We ran HSE06 hybrid DFT on a Nb-for-Si substitution in zinc-blende Si$_{0.5}$Ge$_{0.5}$ (space group No. 216) (an ordered alloy, charge 0, spin 1/2, about D2d symmetry, nucleus: Si with 4 Ge at 2.39 to 2.40 Å, 3.97 Å from the atom with the most spin, mean of 8 alike) (remark: the isotropic part lacks core polarization) and found that its isotropic ²⁹Si hyperfine coupling a is -25.3 MHz and its axial ²⁹Si hyperfine coupling b (A∥ = a + 2b) is -1.10 MHz.
When Co at a substitutional site in diamond (C) (charge state -2, 3 unpaired electrons, free-carrier scattering neglected, defect concentration 1 × 10²⁰ cm⁻³) is calculated with HSE06 (partly with r²SCAN force constants) + T-matrix and Boltzmann transport (remark: the same calculation in r2SCAN missed its lab check on dopants that give free carriers; leaves out scattering by the defect's spin or reorientation; from a small supercell, whose images affect the defect strongly), the mean phonon-defect scattering rate from the force-constant change alone (4 THz) is 0.20 ns⁻¹, the mean phonon-defect scattering rate from the force-constant change alone (6 THz) is 1.1 ns⁻¹, the mean phonon-defect scattering rate from the force-constant change alone (8 THz) is 3.8 ns⁻¹, the mean phonon-defect scattering rate from the force-constant change alone (12 THz) is 34 ns⁻¹, the mean phonon-defect scattering rate from the force-constant change alone (16 THz) is 210 ns⁻¹ and the mean phonon-defect scattering rate from the force-constant change alone (24 THz) is 110 ns⁻¹.
We ran HSE06 hybrid DFT on an O atom (bonded to 3 Al at 1.77 to 1.86 Å; 2.4 Å from the defect's centre; 2.9 Å into the amorphous Al2O3 from the interface) at an O vacancy (charge -2; 5.2 Å into the amorphous Al2O3 from the interface) in a stack of amorphous Al2O3 on amorphous SiO2 (remark: one small model of the interface) and found that its intrinsic-atomic-orbital (IAO) charge of O (ground state) is -0.89 e.
We ran rev-vdW-DF2 on r²SCAN+rVV10 geometries on one Pt adatom on 4% biaxially tensile-strained free-standing monolayer 1H-MoS$_{2}$ with two S vacancies, one on each face, as near as they can be (remark: the same calculation in r2SCAN+rVV10 missed its lab check; may not be converged) and found that its energy relative to the free atom (at the transition state for passing through) is -5.26 eV and its energy relative to an adatom on the pristine sheet (at the transition state for passing through) is -1.89 eV.
When a pair made of a Sn-for-In substitution and a C-for-As substitution in CuAu-type In$_{0.5}$Ga$_{0.5}$As ((001) layers occupied alternately by In and Ga (in practice a mostly random solid solution), charge q = 0) is calculated with r2SCAN meta-GGA (remark: such values missed their lab check, which had only other elements; one k-point can split like atoms by about 0.3 eV), the initial-state Ga 2p binding-energy shift from the perfect crystal (mean over 2 atoms 2.7 Å from the defect's centre) is -0.04 eV, the initial-state In 3d binding-energy shift from the perfect crystal (one atom 2.8 Å from the defect's centre) is 0.04 eV, the initial-state Ga 2p binding-energy shift from the perfect crystal (one atom 4.3 Å from the defect's centre) is 0.00 eV, the initial-state Ga 2p binding-energy shift from the perfect crystal (mean over 2 atoms 5.4 Å from the defect's centre) is 0.14 eV, the initial-state In 3d binding-energy shift from the perfect crystal (one atom 5.8 Å from the defect's centre) is -0.10 eV and the initial-state Ga 2p binding-energy shift from the perfect crystal (mean over 2 atoms 5.8 Å from the defect's centre) is -0.10 eV.
When the (11-20) surface of wurtzite (P63mc) GaN (with water at a chemical potential of -1.5 eV from a free molecule's energy at 0 K, lowest termination found) is calculated with r²SCAN+rVV10 (remark: this method missed its lab check), the surface energy is 1.34 J/m².
When ZrO$_{2}$:Ce (12.5 cat%) in the monoclinic P21/c phase (in-plane cell vectors of the polar phase's (001) plane scaled by -2% biaxial strain, own orientation of lowest energy, one special quasi-random Zr$_{28}$Ce$_{4}$O$_{64}$ cell) is calculated with r²SCAN+rVV10 (remark: not checked against measurements; the monoclinic phase is strongly distorted), the energy relative to the polar Pca21 film is -3.9 meV per formula unit.
When an N atom (bonded to 2 C and Ta, and to Ni of the surface) of intact adsorbed Ta(NMe2)5 on pristine (010) facet of Pnma NiSi (smallest lattice constant b) (adsorption density 0.44 nm⁻²) is calculated with PBEsol ΔSCF on r²SCAN+rVV10 geometries (remark: not checked against measurements; the thin slab distorts; the surface is metastable, as it has a lower form; at best metastable, as a reacted form is lower), the core-level N 1s binding-energy shift (relative to N bonded to 2 C and Ta in gaseous Ta(NMe2)5, a mean over 5 such atoms, after adding the adsorbate-free surface's work function) is 0.36 eV.
We ran binary-encounter-Bethe (BEB) theory on Hartree-Fock orbitals with an ωB97M-V threshold on gaseous TiMeCl3 (name: trichloro(methyl)titanium) (remark: not checked against measurements) and found that its electron-impact ionization rate coefficient (Maxwellian electrons, kT = 2 eV) is 1.8e-16 m³/s, its electron-impact ionization rate coefficient (Maxwellian electrons, kT = 3 eV) is 2e-15 m³/s and its electron-impact ionization rate coefficient (Maxwellian electrons, kT = 5 eV) is 1.6e-14 m³/s.
We ran PBEsol on r²SCAN+rVV10 geometries on perovskite SrHfO3 with 1 W for Hf and 1 Sr vacancy in 8 formula units (lowest arrangement found, stress-free, space group P1, pseudocubic axes a ≤ b ≤ c) (remark: not checked against measurements) and found that its mean Born effective charge of Sr along a is 2.48 e, its mean Born effective charge of Sr along b is 2.51 e, its mean Born effective charge of Sr along c is 2.53 e, its mean Born effective charge of Hf along a is 5.88 e, its mean Born effective charge of Hf along b is 5.84 e and its mean Born effective charge of Hf along c is 5.98 e.
We ran r2SCAN meta-GGA on an O atom (neighbours Ga at 2.01 Å (which has 4 O), In at 2.17 Å (5 O), In at 2.19 Å (6 O), In at 2.22 Å (5 O); 1.63 Å from the defect) at an O vacancy (charge +2; the missing O was bonded to 4 In; nearest metals In at 2.1 Å, In at 2.2 Å, In at 2.2 Å, In at 2.2 Å and Ga at 3.4 Å) in amorphous In-Ga oxide (In:Ga = 1:1) (remark: such values missed their lab check; a learned potential made the glass) and found that its quadrupole coupling C_Q of ¹⁷O is 2.17 MHz and its field-gradient asymmetry η is 0.31.
When a zero-bias MIM junction of FE HfO$_{2}$(001) (Pca2_1) with Mo(110) on both sides (8 cation planes thick, bcc Mo strained to fit the film, abrupt single-domain model, polarization counted from cubic fluorite, with 1/2 O removed and 1/2 N added for each outermost cation at its top interface) is calculated with PBEsol with a finer k-mesh on r²SCAN+rVV10 geometries (remark: not checked against measurements), the energy difference between the polarities (polarized up minus down) is -0.01 J/m².
We ran ωB97X-D3(BJ) on the ligand redistribution PtH(CH$_{3}$)(CO)$_{2}$(g) + SiH$_{4}$(g) → PtH$_{2}$(CO)$_{2}$(g) + SiH$_{3}$CH$_{3}$(g) and found that its Pt-C distance (reacting bond in the first reactant) is 2.09 Å, its Pt-C Mayer bond order (reacting bond in the first reactant) is 0.86, its Hirshfeld charge on the Pt in the first reactant is 0.19 e, its Si-H distance (reacting bond in the second reactant) is 1.48 Å, its Si-H Mayer bond order (reacting bond in the second reactant) is 0.96 and its Hirshfeld charge on the Si in the second reactant is 0.29 e.
We ran DFT (PBEsol) on amorphous Ru60Ta15N25 (melt-quenched) (remark: its elements have begun to separate, so it may depend on the cell's size; a learned potential made the glass) and found that its density is 12.0 g/cm³.
We ran transition-state theory on r²SCAN+rVV10 on the etch step (*Si)(*SiF)2SiF + NH3(g) → (*Si)(*SiF)2Si(NH2) + HF(g) (NH3 replacing F) on slab of Si(110) whose top-layer atoms are each capped with one F (1.25 nm² supercell) (remark: this method missed its lab check on barriers; the products lie above the transition state) and found that its log10 of the rate of crossing the barrier in s⁻¹ (from the gas at 1 Torr, per free site, 250 °C) is -1.6, its log10 of the rate of crossing the barrier in s⁻¹ (from the gas at 1 Torr, per free site, 600 °C) is -0.1, its log10 of the rate constant of crossing the barrier in s⁻¹ (from the adsorbed state, 25 °C) is -4.3, its log10 of the rate constant of crossing the barrier in s⁻¹ (from the adsorbed state, 250 °C) is 2.9 and its log10 of the rate constant of crossing the barrier in s⁻¹ (from the adsorbed state, 600 °C) is 6.7.
We ran r2SCAN meta-GGA on F added to a regular Si-Si bond near the interface of SiO$_{2}$ on unstrained Si$_{0.25}$Ge$_{0.75}$(001) (0.7 Å from interface 2 on the Si$_{0.25}$Ge$_{0.75}$ side) (remark: one site in one model; a metastable level in HSE06; the same calculation in HSE06 missed its lab check) and found that its transition level above valence band of Si0.25Ge0.75 (+1/0) is 0.10 eV.
When gaseous AsH(OiPr)2⁺ (doublet, cation of: diisopropoxyarsine) is calculated with ωB97X-D3(BJ), the lowest Hirshfeld spin population on one isopropoxo ligand is 0.19 and the highest Hirshfeld spin population on one isopropoxo ligand is 0.21.
We ran r²SCAN+rVV10 on rev-vdW-DF2 geometries on an ordered monolayer of the phosphonic acid C18H39O3P (R-PO(OH)2 → RPO3H* + ½ H2, R = octadecyl) on clean β-Mo$_{2}$N(001) (3.69 molecules/nm², 2 per cell) (remark: not checked against measurements; r2SCAN+rVV10's magnetism here may be an artefact) and found that its work function of the uncoated surface is 3.80 eV.
When an O atom (bonded to 1 In and 2 Ga; 3.17 Å from the defect) at an O vacancy (charge 0; the missing O was bonded to 1 In and 2 Ga; nearest metals Ga at 1.6 Å, Ga at 1.6 Å, In at 2.9 Å, Ga at 3.1 Å and Zn at 3.1 Å) in In-Ga-Zn oxide (amorphous, 1:2:1 metal atomic ratio) is calculated with r2SCAN meta-GGA (remark: not checked against measurements; a learned potential made the glass; with the core hole its sign may differ), the initial-state O 1s binding-energy shift (relative to its element's mean in the defect-free film) is -0.11 eV and the initial-state O 1s binding-energy shift (relative to the same atom without the defect) is 0.05 eV.
When a shorted capacitor of tetragonal (P4mm) PbZr0.5Ti0.5O3 (001) between Ni(001) electrodes (17 cation planes thick, ending in PbO, ordered alloy, fcc Ni strained to fit the film, single domain, planes counted from the interface that the polarization points away from) is calculated with r²SCAN+rVV10 (remark: not checked against measurements; an interface reacted), the density of states at the Fermi level in cation plane 1 is 0.088 per eV per cation, the density of states at the Fermi level in cation plane 2 is 0.022 per eV per cation, the density of states at the Fermi level in cation plane 3 is 0.0026 per eV per cation, the density of states at the Fermi level in cation plane 4 is 0.00049 per eV per cation, the density of states at the Fermi level in cation plane 5 is 9.6e-05 per eV per cation and the density of states at the Fermi level in cation plane 6 is 1.3e-05 per eV per cation.
When a Fe-for-Ru substitution in tetragonal Ru$_{2}$Al$_{3}$ (space group No. 139) (chemical-potential range limited by precipitation of the pure elements or by vacancies forming spontaneously, without other compounds as competing phases) is calculated with RPBE on r²SCAN geometries (remark: not checked against measurements), the solution energy (Ru-rich, Fe from bulk Fe) is 1.22 eV and the solution energy (Al-rich, Fe from bulk Fe) is -0.47 eV.
When the reaction Sn-O-H* + InMe3 → Sn-O-InMe2* + CH4 (next cycle's ligand exchange; following O-H* + SnCl4 → O-SnCl3* + HCl and then O-SnCl3* + H2O → O-SnCl2(OH)* + HCl and then O-SnCl2(OH)* + H2O → O-SnCl(OH)2* + HCl and then O-SnCl(OH)2* + H2O → O-Sn(OH)3* + HCl; the grafted Sn is bonded to one O and one OH of the surface) on α-cristobalite SiO2(101) with 4.9 single silanols per nm² (1.63 nm² cell) is calculated with transition-state theory on RPBE//r²SCAN+rVV10 (remark: r2SCAN+rVV10 missed its lab check on barriers; other bonds change too; the starting surface has a lower form), the log10 of the rate of crossing the barrier in s⁻¹ (from the gas at 1 Torr, per free site, 100 °C) is -9.1, the log10 of the rate of crossing the barrier in s⁻¹ (from the gas at 1 Torr, per free site, 200 °C) is -7.3, the log10 of the rate of crossing the barrier in s⁻¹ (from the gas at 1 Torr, per free site, 300 °C) is -6.1 and the log10 of the rate of crossing the barrier in s⁻¹ (from the gas at 1 Torr, per free site, 400 °C) is -5.3.
When an ordered alloy with Ag on 1 of 16 W sites in W (space group Im-3m) (neutral W15Ag cell of symmetry Pm-3m, in tension along [100], other stresses relaxed) is calculated with r2SCAN meta-GGA, the distance between the W-W neighbours that the load stretches most (at 12.5% tensile strain) is 3.683 Å, the distance between the W-W neighbours that the load stretches most (at 15% tensile strain) is 3.774 Å, the distance between the W-W neighbours that the load stretches most (at 16.3% tensile strain) is 3.814 Å, the distance between the W-W neighbours that the load stretches most (at 17.5% tensile strain) is 3.856 Å, the distance between the W-W neighbours that the load stretches most (at 18.1% tensile strain) is 3.856 Å and the distance between the W-W neighbours that the load stretches most (at 18.8% tensile strain) is 3.860 Å.
When a near-interface oxygen vacancy in the a-HfO$_{2}$/a-InGaZnO$_{4}$ stack with 2 Al substituted for 2 Hf next to the vacancy (5.7 Å from interface 1 on the amorphous HfO$_{2}$ side) is calculated with HSE06 hybrid DFT (remark: one site in one model; a metastable level; the defect moves or rebonds away from this site; includes a wider rearrangement of the stack; this method missed its lab check), the transition level above valence band of amorphous InGaZnO4 (+2/+1) is 2.24 eV.
We ran RPBE//rev-vdW-DF2 on the reaction Al(CH3)2ClF* → Al(CH3)2F* + Cl* on Al-terminated D023-ZrAl3(110) (remark: the barrier may be too low, as DFT didn't follow the whole path) and found that its activation barrier from the adsorbed reactant is 0.68 eV.
We ran r²SCAN on r²SCAN+rVV10 geometries on the reaction Hf-O + NH3 → Hf-NH2 + H-O of one molecule with one Hf-O bond in non-crystalline HfAl$_{2}$O$_{5}$ (attack at Hf in 6-fold O coordination, leaving O attached to 1 Al and 1 Hf with a bond angle of 161°, at one 1.95 Å bond selected for a low-energy TS) (remark: barely checked against measurements; a learned potential made the glass; other bonds change too; probably about 0.2 eV too low, to judge by coupled cluster on molecules; the search is unsure in glasses with a metal; next to no barrier is left with zero-point energy; the attacked bond doesn't fully break) and found that its activation barrier (from the molecule's lowest state beside the bond) is 0.04 eV.
When an In atom (bonded to 5 O; 3.52 Å from the defect) at interstitial H (charge -1; as H on metal; nearest metals Zn at 1.6 Å, In at 2.0 Å, In at 3.3 Å, In at 3.3 Å and Zn at 3.4 Å) in In-Ga-Zn oxide (amorphous, 5:1:6 metal atomic ratio) is calculated with r2SCAN meta-GGA (remark: not checked against measurements; a learned potential made the glass; usually not the lowest form at this charge; without the cell's charged background, about 0.2 eV higher per unit of positive charge; with the core hole its sign may differ), the initial-state In 1s binding-energy shift (relative to its element's mean in the defect-free film) is 0.03 eV and the initial-state In 1s binding-energy shift (relative to the same atom without the defect) is -0.04 eV.
We ran ωB97M-V//ωB97X-D3(BJ) on the gas-phase abstraction Ru(acac)3 + H → Ru(CH3C(O)CHC(CH2)O)(acac)2 + H2 (acac: acetylacetonate) and found that its Eckart tunneling factor at the highest transition state (100 °C) is 4.7, its Eckart tunneling factor at the highest transition state (200 °C) is 2.5, its Eckart tunneling factor at the highest transition state (300 °C) is 1.9 and its Eckart tunneling factor at the highest transition state (400 °C) is 1.6.
When Hf$_{0.5}$Zr$_{0.5}$O$_{2}$:(Al,Ta) in the polar Pca2₁ phase, on 6.25% and 6.25% of cation sites respectively ((001) layer under equibiaxial strain of 0%, one Hf$_{14}$Zr$_{14}$Al$_{2}$Ta$_{2}$O$_{64}$ special quasi-random cell, domain-wall-free switching with interchange of spacer and polar sublayers) is calculated with r²SCAN+rVV10, the volume per cation site (at the transition state) is 33.38 Å³ and the computed band gap (at the transition state) is 4.26 eV.
When the sublimation 1/2 Mg2(C9H20NSi)4(s) → MgC18H40N2Si2(g) (C9H20NSi has SMILES C[Si](C)(C)[N-]C1CCCCC1) (molecular crystal, sp. gr. P$\bar{1}$, Z(primitive) = 1) is calculated with rev-vdW-DF2 (remark: this method missed its lab check on differences between like compounds; this functional's sublimation energies depend on the pseudopotentials), the static sublimation energy (no vibrations) is 207.4 kJ/mol and the sublimation enthalpy at 298 K is 201.2 kJ/mol.
We ran r2SCAN meta-GGA on an O atom (bonded to 3 In; 3.01 Å from the defect) at an O vacancy holding one H (charge -1; as H on metal; the missing O was bonded to 1 In and 2 Ga; nearest metals In at 1.7 Å, Ga at 1.9 Å, Ga at 2.4 Å, In at 3.2 Å and Ga at 3.4 Å) in amorphous In-Ga-O with In:Ga = 2:1 (remark: not checked against measurements; a learned potential made the glass; it may ionize in a larger cell; metals trap two of the electrons, and in HSE06 such forms are almost never as stable as charge +1; without the cell's charged background, about 0.2 eV higher per unit of positive charge; with the core hole its sign may differ) and found that its initial-state O 1s binding-energy shift (relative to its element's mean in the defect-free film) is -0.17 eV and its initial-state O 1s binding-energy shift (relative to the same atom without the defect) is -0.05 eV.
We ran r²SCAN ΔSCF on r²SCAN+rVV10 geometries on an N atom (in C11H22HfN3; bonded to 2 C and Hf; one of 2 alike) of reacted HfCp(NMe2)3 (split into C11H22HfN3 (on Al and Ru) and H (on Ru)) on bare RuAl(110) surface (adsorption density 1.00 nm⁻²) (remark: not checked against measurements; other products may be lower) and found that its initial-state part of the N 1s shift (relative to N bonded to 2 C and Hf in gaseous HfCp(NMe2)3, a mean over 3 such atoms, after adding the adsorbate-free surface's work function) is 1.25 eV.